1. hcp Ni (#194), at p = 4.5 GPa: PBEsol magnetization M 0.6 μ_B/atom [experiment: Ni (Fm-3m) at ambient pressure: saturation moment per atom 0.6 μB (bulk value)]
2. CuMnPO₄ (#63): r2SCAN magnetization M 0.0 μ_B/atom